Computed values

| Compound | Symmetry | Theory | Result |
|---|---|---|---|
| LiNiFeF6 | C2/m | PBE | largest atomic moment 3.80 μB; magnetisation 0.34 T; lead of parallel spins over the best other order -47 meV per magnetic atom |
| orthorhombic InLaBa2Se5 | Cmc21, No. 36 | r2SCAN+rVV10 | mass that the first step gives off as Se 5.1 % |
| rhombohedral PdNi3O4 | R-3m, No. 166 | r2SCAN+U | volume 9.7 Å³/atom |
| stannite SnZnAg2S4 | - | PBE | volume 23.6 Å³/atom |